Computed values

According to GGA-PBEsol, inverse Heusler Fe2CoGe has a DOS within ~0.4 eV of EF of 0.631 states/eV per atom, a spin polarization ratio near the Fermi energy of -4.09 % and a maximum site-projected spin moment of 2.671 μ_B. At the HSE level, a neutral N interstitial in Hf2MoN3 (space group P-6m2) (48-atom cell) shows a DOS within ~0.4 eV of EF of 0.262 states/eV per atom. According to r²SCAN, Ir4Ag2Rh (space group Cmcm) has a DOS within ~0.4 eV of EF of 1.000 states/eV per atom and a formation energy referenced to the I4/mmm phases of Ir4Rh3 and Ir4Ag3 of 120.4 meV/atom. According to r²SCAN, tungsten-site tin (SnW) (11-fold site) in WAl4 (space group Cm) (1/6 substitution) has a DOS within ~0.4 eV of EF of 0.263 states/eV per atom. At the r²SCAN level, palladium-site cadmium (CdPd) (site 2 of 2) in D022 TaPd3 (space group I4/mmm) (1/27 substitution) shows a DOS within ~0.4 eV of EF of 0.396 states/eV per atom. According to r²SCAN, Fe3Co2Pt3Ni4 (space group Pm) has a DOS within ~0.4 eV of EF of 0.558 states/eV per atom, a spin polarization ratio near the Fermi energy of -43.40 % and a maximum site-projected spin moment of 3.198 μ_B. According to SOGGA, a neutral H interstitial in Ba3ZrCr2O9 (space group P-3m1) (30-atom cell) has a DOS within ~0.4 eV of EF of 0.326 states/eV per atom, a spin polarization ratio near the Fermi energy of 97.27 %, a total spin magnetic moment of the cell of 9.001 μ_B and a maximum site-projected spin moment of 2.129 μ_B. At the GGA-PBEsol level, L12 ScGa3 (space group Pm-3m) (remark: doubtful) shows a DOS within ~0.4 eV of EF of 0.346 states/eV per atom. According to rev-vdW-DF2, Hf2PSeS (space group P1) has a DOS within ~0.4 eV of EF of 0.285 states/eV per atom and a formation energy referenced to the R-3m phases of Hf2PSe2 and Hf2PS2 of 1.016 meV/atom. According to r²SCAN, iridium-site nickel (NiIr) (next to 6 Al, 2 Ir and 3 Ta) in TaIrAl (space group P-62m) (1/9 substitution) has a DOS within ~0.4 eV of EF of 0.445 states/eV per atom. According to GGA-PBEsol, Pt2BiTe3 (space group P-3m1) has a DOS within ~0.4 eV of EF of 0.421 states/eV per atom. According to r²SCAN, aluminum-site zinc (ZnAl) (14-fold site) in IrCuAl2 (space group Cmme) (1/24 substitution) has a DOS within ~0.4 eV of EF of 0.055 states/eV per atom. At the HSE level, a neutral platinum vacancy (VPt) in Rh2PtSn (space group P4/mmm) (calculated in a cell of 32 atoms) shows a DOS within ~0.4 eV of EF of 0.530 states/eV per atom. At the r²SCAN level, magnesium-site gold (AuMg) (site 5 of 5) in Mg5In (space group C2) (1/50 substitution) shows a DOS within ~0.4 eV of EF of 0.370 states/eV per atom. According to GGA-PBEsol, carbon-site boron (BC) in SnSi4CGe4 (space group I-4m2) (1/5 substitution) has a DOS within ~0.4 eV of EF of 0.168 states/eV per atom. At the N12 level, Sr2CaCu2 (space group P4/mbm) shows a DOS within ~0.4 eV of EF of 0.650 states/eV per atom.